Calculated properties

Within hybrid DFT (HSE06), tetragonal P42/nmc HfO2 with Mg substituting 9.38% of the cation sites and charge-compensating vacancies on 4.69% of the O sites (relaxed lattice parameters and positions (zero stress), one Hf29Mg3O61 SQS, no configurational averaging) (remark: the same calculation in r2SCAN+rVV10 missed its lab check; the tetragonal cell is distorted, and is tetragonal only on average; nearer to cubic than to tetragonal) is found to have a direction-averaged clamped-strain static permittivity of 28.0, an ε_min^S (static, smallest principal value) of 23.3, an intermediate principal static dielectric constant at constant strain of 25.5 and a largest principal static ε_r at constant strain of 35.1.

polar orthorhombic ZrO2 (space group 29) with cation-site Gd at 6.25% and compensating O vacancies on 1.56% of the O sublattice ((111) epitaxial film, -1% biaxial strain, alloy modeled by one Zr30Gd2O63 SQS) was studied in DFT-PBEsol (remark: not checked against measurements), where its direction-averaged clamped-strain static permittivity equals 27.7, its out-of-plane static dielectric constant at fixed strain equals 26.9, its average high-frequency dielectric constant ε_∞ equals 5.43, its static dielectric constant for E ∥ a (long axis), clamped cell equals 22.0, its static dielectric constant along b at fixed strain equals 28.3 and its ε_c at fixed strain (static, polar axis) equals 32.7.

polar orthorhombic Hf0.5Zr0.5O2 (space group 29) with cation-site Ni at 9.38% and compensating O vacancies on 4.69% of the O sublattice (relaxed lattice parameters and positions (zero stress), one Zr15Hf14Ni3O61 SQS, no configurational averaging) was studied in hybrid DFT (HSE06), where its direction-averaged clamped-strain static permittivity equals 22.9, its static dielectric constant for E ∥ a (long axis), clamped cell equals 19.1, its static dielectric constant along b at fixed strain equals 23.6 and its ε_c at fixed strain (static, polar axis) equals 25.9.

polar orthorhombic (Pca21) HfO2 with Sr on 3.12% of the cation sites and compensating vacancies on 1.56% of the O sites ((111) film at -2% biaxial strain, one quasi-random Hf31SrO63 cell) was studied in r²SCAN+rVV10 (remark: not checked against measurements), where its direction-averaged clamped-strain static permittivity equals 20.1, its out-of-plane static dielectric constant at fixed strain equals 21.7, its average high-frequency dielectric constant ε_∞ equals 4.70, its static dielectric constant for E ∥ a (long axis), clamped cell equals 18.0, its static dielectric constant along b at fixed strain equals 20.8 and its ε_c at fixed strain (static, polar axis) equals 21.5.

Within DFT (LDA), perovskite SrTiO3 with 3 Sn for Ti in 8 formula units (one quasi-random cell, stress-free, space group P1, pseudocubic axes a ≤ b ≤ c, single domain at 0 K and fixed strain) (remark: the same calculation in r2SCAN+rVV10 missed its lab check; a very soft mode makes the permittivity uncertain along one axis; functionals disagree over twofold along one direction; functionals disagree on how polar it is; the cell is polar, so this may be a frozen ferroelectric's response; omits the quantum motion that keeps real SrTiO3 non-polar) is found to have a Tr(ε_static)/3 of 180, a static relative permittivity along the a axis of 208, a static permittivity ε_b of 245 and a zero-frequency relative permittivity for E ∥ c of 88.1.

Within r²SCAN+rVV10, HfO2:(Al,Ta) in the polar Pca2₁ phase, on 6.25% and 6.25% of cation sites respectively ((001) epitaxial film, 0% biaxial strain, alloy modeled by one Hf28Al2Ta2O64 SQS) (remark: not checked against measurements) is found to have a direction-averaged clamped-strain static permittivity of 21.8, an out-of-plane static dielectric constant at fixed strain of 23.0, an average high-frequency dielectric constant ε_∞ of 4.72, a static dielectric constant for E ∥ a (long axis), clamped cell of 18.6, a static dielectric constant along b at fixed strain of 23.7 and an ε_c at fixed strain (static, polar axis) of 23.0.

Within DFT (r2SCAN), Pca2₁ Hf0.5Zr0.5O2 with 6.25% Si on the cation sites ((111) epitaxial film, -2% biaxial strain, alloy modeled by one Hf15Zr15Si2O64 SQS) (remark: not checked against measurements; linear only in small fields) is found to have a direction-averaged clamped-strain static permittivity of 29.4, an out-of-plane static dielectric constant at fixed strain of 33.3, a static dielectric constant for E ∥ a (long axis), clamped cell of 19.4, a static dielectric constant along b at fixed strain of 29.8 and an ε_c at fixed strain (static, polar axis) of 38.9.

rutile TiO2 with 1 Mg for Ti and 2 F for O in 16 formula units (lowest arrangement found, stress-free, space group Cm, the ideal rutile cell's axes a ≤ b, single domain at 0 K and fixed strain) was studied in DFT-PBEsol (remark: the same calculation in r2SCAN+rVV10 missed its lab check; a very soft mode makes the permittivity uncertain along one axis; functionals disagree over twofold along one direction; functionals disagree on whether it's polar; the soft mode is very sensitive to the pseudopotentials; the cell is polar, so this may be a frozen ferroelectric's response; undoped rutile TiO2 comes out much too soft), where its Tr(ε_static)/3 equals 428, its static relative permittivity along the a axis equals 447, its static permittivity ε_b equals 447 and its zero-frequency relative permittivity for E ∥ c equals 390.